Simulation summary

* orthorhombic perovskite VScO3: HSE06, on the structure from r2SCAN+U, of the electrons alone, at long wavelengths birefringence 0.206
* aluminum sulfide (Al2S3) (space group No. 141): r2SCAN shear modulus 45 GPa, Young's modulus 114 GPa